HSE run on K5V3F20 (space group No. 12) finished: calculated bandgap = 3.21 eV
r2SCAN+rVV10 run on BaPb3Se4 (space group No. 139) finished: mean atomic volume = 30.8 A^3/atom
r2SCAN+rVV10 run on Li3Cd2Cl7 (space group P-1) finished: heat of formation = -1.75 eV per atom
GGA-PBEsol run on Hf3Ir (space group No. 121) finished: current spin polarization P (majority minus minority) = 0.0 %
r2SCAN+rVV10, from the Fermi surface run on NbTeSe (space group No. 156) finished: mean plasma frequency = 3.72 eV
r2SCAN+rVV10 run on CsGeBr2Cl (space group No. 36) finished: mean atomic volume = 34.1 A^3/atom
r2SCAN+rVV10 run on KAsF6 (space group No. 147) finished: density ρ = 2.86 g/cm^3, E_coh per atom = 3.82 eV per atom
PBE+D3 run on NbSCl (space group R3m) finished: heat of formation = -1.29 eV per atom
r2SCAN+rVV10 run on Eu2SnBr6 (space group No. 164) (remark: the magnetic order is undecided) finished: total magnetic moment per atom = 1.56 Bohr magnetons per atom
r2SCAN+rVV10 run on KNb(BO3)2 (space group No. 148) finished: εs = 11.4
r2SCAN+rVV10 run on YRh2Zn3 (space group No. 191) finished: largest principal value of the plasma frequency tensor = 5.98 eV, plasma frequency spread Δωp (max − min) = 1.73 eV
r2SCAN+rVV10 run on orthorhombic CuS (space group No. 63) finished: total magnetic moment per atom = 0.00 Bohr magnetons per atom
GGA-PBEsol run on Y2TcH6 (space group No. 164) finished: heat of formation = -0.48 eV per atom
r²SCAN run on CaCuGa3 (space group No. 107) finished: maximum phonon frequency ω_max at the Gamma point (no NAC) = 233 cm⁻¹, wavenumber of the softest optical phonon = 92 cm⁻¹, frequency ω for in-phase motion of calcium and its periodic copies = 152 cm⁻¹
GGA-PBE run on PbO (space group No. 148) finished: total magnetic moment per atom = 0.00 Bohr magnetons per atom
HSE run on Ca7MgTi8O24 (space group No. 146) finished: calculated bandgap = 4.49 eV
r²SCAN run on Mg2ZnTeO6 (space group P-1) finished: r2SCAN-calculated ε_inf = 3.37
DD-r2SCANH with spin-orbit coupling run on KSbSe2 (space group Cc) finished: calculated bandgap = 2.46 eV
r²SCAN run on LaRe2Si2 (space group No. 74) finished: calculated bandgap = 0.00 eV
a learned potential, which relaxed it where DFT didn't run on Sr5In4N2 (space group No. 71) finished: volume after relaxation with a machine-learning potential only = 26.24 A^3/atom, formation energy E_f from a purely MLIP-based relaxation = -0.561 eV per atom, MLIP E_hull (MLIP-relaxed structure) = 16 meV per atom
r²SCAN run on SmAsO4 (space group I41/a) finished: mean atomic volume = 12.3 A^3/atom
PBEsol, of the electrons alone, at long wavelengths run on KScSe2 (space group No. 166) finished: refractive index = 2.594, Δn = 0.535
r2SCAN, for the best-conducting or the mean polarisation run on L10 TiGa (remark: above a zero of ε1 at 1.23 eV that is too damped to count) finished: energy of the lowest-lying plasmon mode for the most conducting or the mean polarization = 15.91 eV
r²SCAN run on CaPtBi (space group No. 216) finished: ρph(300 K) along the best-conducting direction (r2SCAN) = 35.08 μΩ-cm
a learned potential, which relaxed it where DFT didn't run on Lu3Ir2O2 (space group I4/mmm) finished: volume after relaxation with a machine-learning potential only = 16.78 A^3/atom, formation energy E_f from a purely MLIP-based relaxation = -1.944 eV per atom, MLIP E_hull (MLIP-relaxed structure) = 449 meV per atom
r²SCAN run on SrHfF6 (space group No. 67) finished: density ρ = 5.79 g/cm^3, decomposition energy (negative if stable) = -10 meV per atom, E_coh per atom = 5.86 eV per atom
r2SCAN+rVV10 run on GeAsSe (space group No. 52) finished: εs = 10.8
r2SCAN+rVV10 run on Sr3PbSe4 (space group No. 139) (remark: or more) finished: highest hole effective mass in any crystal direction = 50 m₀
r²SCAN run on Ca2Hg3Zn2F10 (space group No. 2) finished: calculated EP at the smallest direct gap = 3.49 eV
HSE run on TaFeAs (space group No. 216) finished: calculated Eg (direct) = 2.56 eV
r2SCAN+rVV10 run on AlGeS3 (space group No. 148) finished: density ρ = 3.28 g/cm^3, decomposition energy (negative if stable) = 44 meV per atom, E_coh per atom = 4.17 eV per atom
r²SCAN run on NaCuO2 (space group No. 62), temperature: 300 finished: lattice thermal conductivity along the most conductive direction at 300 K (BTE, r2SCAN) = 32.17 W/mK, minimum over directions of the r2SCAN lattice thermal conductivity (LTC) at 300 K = 3.49 W/mK, lattice thermal conductivity anisotropy κ_max/κ_min at 300 K (r2SCAN) = 9.2, Tr(κL)/3 of the isotopically pure material at 300 K (BTE, r2SCAN functional) = 13.32 W/mK, mean phonon Γ/ω (r2SCAN, 300 K) = 2.0 %, fractional contribution of intermode tunnelling to κph at T = 300 K from the phonon Boltzmann equation in r2SCAN = 3 %